DFT results

According to r²SCAN+rVV10, I4/mmm Ba2HfS4(001) on R-3 NiTiO3(10-14), fit 2 has a separation work of 0.816 J/m², a shortest distance across the interface of 2.45 Å and an interface dipole potential of -1.44 eV.
At the r²SCAN+rVV10 level, Pnma PtSi(100) on Pm-3m BaZrO3(100), fit 2 shows a shortest distance across the interface of 1.63 Å and an interface dipole potential of 4.16 eV.